formula, space group, system, method, remark, work function Φ [eV]
Sc5In4Ga, #123, "(110) face, film 9.0 angstroms in thickness", PBEsol, -, 3.81
MgCu3Zn2, -, "(10-10) film, about 11 Å thick, with Ag for the outermost Cu", PBEsol, -, 4.32
Zr2FeSi2, P4/mbm, "(100) surface, 12.3 Å film", optB88-vdW, -, 3.61
La2PtN2, #139, "(001) face, film 12.6 angstroms in thickness", PBEsol, -, 2.50
CaCu4Zn2, -, "slab cut parallel to the (101) plane, around 8 Å in thickness, indices relative to the ordered structure's axes", SCAN+rVV10, -, 4.50
YNiAl2, #65, "(100) face, film 6.2 angstroms in thickness", PBEsol, -, 4.14
TiRuIrAl, #216, "(110) face, film 8.5 angstroms in thickness", r²SCAN+SOC, -, 4.59
Nb2Se3, #156, "two-dimensional structure, 1-layer", HISS, doubtful, 5.44
CaScNi2Al4, #38, "(010) face, film 10.0 angstroms in thickness", r2SCAN, -, 4.05
MnP-type FeAs, Pnma, "(001) surface, 11.8 Å film", BEEF-vdW, not the ground state, 5.01
WP4, C2/c, "(001) surface, 8.1 Å film", PBEsol, -, 4.96
Ru4RhNi, P3m1, "(11-20) surface, 4.0 Å film", r2SCAN, -, 4.45